Calculated properties

gas-phase dissociative electron attachment e⁻ + ReO2(NMe2) → ReO(NMe2) + O⁻ by ωB97M-V//ωB97X-D3(BJ) (remark: not checked against measurements) → thermochemical onset at 0 K 5.64 eV
the gas-phase dissociative ionization e⁻ + (CF3)2CHOH → CF3CH(CF2)OH⁺ + F + 2 e⁻, parent molecule: hexafluoroisopropanol by B2GP-PLYP-D3(BJ)//ωB97X-D3(BJ) (remark: this method's mean absolute error is over its lab check's limit) → thermochemical onset at 0 K 13.58 eV